r2SCAN meta-GGA predicts that V$_{10}$Si$_6$N [#162] has an electronic density of states at the Fermi level N(E$_F$) of 0.67 per eV per atom.

r2SCAN meta-GGA predicts that Hf$_3$Pd$_2$CuZn$_3$ [#189] has an electronic density of states at the Fermi level N(E$_F$) of 0.69 per eV per atom.

r2SCAN meta-GGA predicts that Y6C2AsS3 [C2/m] has an electronic density of states at the Fermi level N(E$_F$) of 0.17 per eV per atom.

r2SCAN meta-GGA gives CaZrAs$_2$ [#160] an electronic density of states at the Fermi level N(E$_F$) of 0.17 per eV per atom.